| compound | symmetry | case | method | remark | result |
|---|---|---|---|---|---|
| K$_{4}$AsF | R$\bar{3}$m, #166 | - | SevenNet-0 (machine-learned potential) | doubtful: it relaxed to a cell whose proportions differ from the given one's by over 8% | C11 21.18 GPa; C12 15.28 GPa; C13 17.53 GPa; C33 33.55 GPa; C44 6.66 GPa |
| CoPtFe | P3m1, #156 | - | PET-OMat-S (machine-learned potential) | - | C11 281.6 GPa; C12 115.1 GPa; C13 131.2 GPa; C33 318.4 GPa; C44 6.69 GPa |
| B2 TiRh | - | - | WC | doubtful: the cell is unstable against strain in DFT | C11 171.3 GPa; C12 225.7 GPa; C44 65.78 GPa |
| indium monoantimonide (InSb) | F$\bar{4}$3m, #216 | fixed GaSb cell | CHGNet 0.3.0+D3(BJ) (machine-learned potential) | - | C11 2.35 GPa; C12 34.22 GPa; C44 -30.20 GPa |
| lanthanum scandium oxide (LaScO$_{3}$) | P3m1, #156 | - | SevenNet-0 (machine-learned potential) | doubtful: the cell is unstable against strain in DFT | C11 148.1 GPa; C12 146.9 GPa; C13 52.22 GPa; C33 96.09 GPa; C44 42.15 GPa |
| calcium titanium trioxide (CaTiO$_{3}$) | R3m, #160 | - | MACE-MPA-0 (machine-learned potential) | doubtful: the cell is unstable against strain in DFT | C11 260.4 GPa; C12 105.6 GPa; C13 69.36 GPa; C33 191.0 GPa; C44 -600.3 GPa |
| YGaAlN$_{3}$ | P3m1, #156 | - | PET-OMat-S (machine-learned potential) | doubtful: the cell is unstable against strain in DFT | C11 330.6 GPa; C12 134.3 GPa; C13 76.53 GPa; C33 402.2 GPa; C44 -25.79 GPa |
| MoNi$_{2}$ | I4/mmm, #139 | - | PET-OMat-S (machine-learned potential) | - | C11 190.3 GPa; C12 287.4 GPa; C13 173.0 GPa; C33 367.3 GPa; C44 113.7 GPa |
| K$_{3}$NaW$_{2}$O$_{6}$ | P$\bar{3}$, #147 | - | SevenNet-0 (machine-learned potential) | - | C11 62.07 GPa; C12 30.34 GPa; C13 14.39 GPa; C33 28.21 GPa; C44 -10.73 GPa |
| Y$_{2}$TlAs$_{3}$ | P$\bar{6}$m2, #187 | - | PET-MAD-S 1.6 (machine-learned potential) | - | C11 105.2 GPa; C12 38.83 GPa; C13 44.99 GPa; C33 128.1 GPa; C44 -50.71 GPa |
| AgAlGe$_{2}$O$_{6}$ | R$\bar{3}$, #148 | - | SevenNet-0 (machine-learned potential) | - | C11 242.1 GPa; C12 88.87 GPa; C13 21.46 GPa; C33 78.01 GPa; C44 -3.42 GPa |
| RbCuMnN2 | P-4m2 | - | MACE-MPA-0 (machine-learned potential) | - | C11 114.2 GPa; C12 20.48 GPa; C13 16.28 GPa; C33 88.23 GPa; C44 -21.65 GPa |